{"formula": "tetragonal CoCu₃Ti₄", "sg": "P4mm", "case": "Ti-site Mg (Mg_Ti) (site 1 of 3), 1 in 16", "xc": "DFT (r2SCAN)", "density of states within about 0.4 eV of the Fermi energy [states/eV per atom]": 0.720, "spin polarisation in the vicinity of the Fermi level [%]": -17.18, "total magnetization of the cell [Bohr magnetons]": 7.143, "largest local spin magnetic moment μ_spin [Bohr magnetons]": 1.674}
{"formula": "monoclinic HfSSe₃Zr", "sg": "Cm", "case": "isolated sheet, 3 layers", "xc": "r2SCAN+D3(BJ)", "remark": "doubtful", "VBM depth below vacuum [eV]": 6.04}